Simulation summary

Formula & Space group & System & Theory & Remark & E$_{surf}$ [J/m²] \\
\hline
Rb$_{2}$Na$_{2}$Sn$_{2}$Sb$_{2}$BrCl & R3m, #160 & (11$\bar{2}$6) facet & r²SCAN+rVV10 & may be polar & 0.48 \\
Ta4O & C2/m & (110) surface & PBEsol & - & 1.97 \\
Ba3SiO5 & I4/mcm & (112) surface & r2SCAN & - & 0.78 \\
Ba$_{3}$Si$_{4}$H$_{2}$ & C2/c, #15 & (10$\bar{1}$) facet & r2SCAN & - & 0.39 \\